Calculated properties

When a (010) slab of Sr₂CN₂Cl₂ (C2/m, no. 12) (4.2 Å film) is calculated with revPBE+D3(BJ), the ionization energy is 5.11 eV.

We ran LDA on the (010) surface of Ga3AlN4 (Cm) (6.3 Å film) and found that its ionization energy is 6.23 eV.